Relaxed structures from a DFT study of the reaction RhCl(PF3)2* + Al* → Rh(PF3)2* + AlCl* on Rh(111) precovered with 11.4 Al per nm²

They can include metastable forms and reference structures, such as a clean host or a free molecule. Learned potentials proposed many of the starting structures, and made any amorphous part.

A slab (Al18Rh100), relaxed in rev-vdW-DF2 with the first 50 atoms held:
118
Lattice="13.4753 0 0 -6.7377 11.67 0 0 0 27.5" pbc="T T F"
Rh 0 1.556 6
Rh 2.695 1.556 6
Rh 5.39 1.556 6
Rh 8.085 1.556 6
Rh 10.78 1.556 6
Rh -1.347 3.89 6
Rh 1.348 3.89 6
Rh 4.043 3.89 6
Rh 6.738 3.89 6
Rh 9.433 3.89 6
Rh -2.695 6.224 6
Rh 0 6.224 6
Rh 2.695 6.224 6
Rh 5.39 6.224 6
Rh 8.085 6.224 6
Rh -4.043 8.558 6
Rh -1.347 8.558 6
Rh 1.348 8.558 6
Rh 4.043 8.558 6
Rh 6.738 8.558 6
Rh -5.39 10.892 6
Rh -2.695 10.892 6
Rh 0 10.892 6
Rh 2.695 10.892 6
Rh 5.39 10.892 6
Rh 1.348 0.778 8.2
Rh 4.043 0.778 8.2
Rh 6.738 0.778 8.2
Rh 9.433 0.778 8.2
Rh 12.128 0.778 8.2
Rh 0 3.112 8.2
Rh 2.695 3.112 8.2
Rh 5.39 3.112 8.2
Rh 8.085 3.112 8.2
Rh 10.78 3.112 8.2
Rh -1.347 5.446 8.2
Rh 1.348 5.446 8.2
Rh 4.043 5.446 8.2
Rh 6.738 5.446 8.2
Rh 9.433 5.446 8.2
Rh -2.695 7.78 8.2
Rh 0 7.78 8.2
Rh 2.695 7.78 8.2
Rh 5.39 7.78 8.2
Rh 8.085 7.78 8.2
Rh -4.043 10.114 8.2
Rh -1.347 10.114 8.2
Rh 1.348 10.114 8.2
Rh 4.043 10.114 8.2
Rh 6.738 10.114 8.2
Rh 2.693 0.001 10.357
Rh 5.395 0 10.36
Rh 10.778 0.009 10.364
Rh 1.346 2.335 10.366
Rh 4.05 2.337 10.354
Rh 6.729 2.335 10.365
Rh 9.428 2.336 10.358
Rh 12.125 2.33 10.366
Rh 0.005 4.662 10.363
Rh 2.696 4.679 10.371
Rh 5.397 4.663 10.362
Rh 8.085 4.671 10.377
Rh 10.771 4.672 10.357
Rh -4.037 6.991 10.362
Rh -1.347 7.006 10.358
Rh 1.361 7 10.37
Rh 4.044 7.009 10.358
Rh 6.739 6.99 10.352
Rh -5.389 9.334 10.357
Rh -2.686 9.33 10.353
Rh 0.01 9.333 10.382
Rh 2.703 9.328 10.361
Rh 5.386 9.333 10.359
Rh 1.343 11.664 10.36
Rh 6.736 11.668 10.385
Rh -4.04 8.569 12.548
Rh 2.669 1.558 12.56
Rh 8.085 1.554 12.558
Rh 10.752 1.561 12.647
Rh -1.357 3.877 12.561
Rh 1.341 3.905 12.648
Rh 4.008 3.899 12.587
Rh 9.42 3.879 12.6
Rh 0.022 6.219 12.555
Rh 2.716 6.239 12.614
Rh 5.363 6.245 12.574
Rh -1.345 8.557 12.636
Rh 1.37 8.553 12.637
Rh 4.065 8.551 12.62
Rh 6.729 8.574 12.558
Rh -2.715 10.881 12.555
Rh -0.01 10.899 12.627
Rh 2.691 10.907 12.576
Rh 5.382 10.893 12.594
Rh 5.36 1.55 12.665
Rh -0.013 1.571 12.68
Rh 6.718 3.889 12.661
Rh -2.686 6.22 12.667
Rh 8.072 6.247 12.651
Rh -5.388 10.878 12.699
Al 2.846 9.392 14.533
Al 9.243 0.71 14.574
Al 12.007 0.712 14.625
Al 1.48 0.834 14.628
Al 6.826 2.219 14.597
Al 3.791 2.425 14.585
Al -0.087 3.271 14.617
Al 10.823 4.426 14.583
Al 8.094 4.674 14.618
Al 5.122 4.819 14.586
Al 1.408 5.623 14.557
Al -1.182 6.932 14.581
Al -4.028 7.175 14.594
Al 6.503 7.175 14.581
Al 0.076 9.347 14.603
Al -3.837 9.966 14.59
Al 6.553 9.957 14.6
Al -1.493 11.56 14.591
